- AgCo(SO4)2 [C2/m]: r2SCAN+U (remark: has imaginary modes; without LO-TO splitting) highest zone-center phonon frequency 1170 cm-1
- FeCo [Fd-3m]: r²SCAN (remark: without LO-TO splitting) highest zone-center phonon frequency 271 cm-1
- BaSnTeO6 [P-31c]: r²SCAN (remark: without LO-TO splitting) highest zone-center phonon frequency 691 cm-1
- BaLa2PtO5 [P4/mbm]: r²SCAN (remark: without LO-TO splitting) highest zone-center phonon frequency 693 cm-1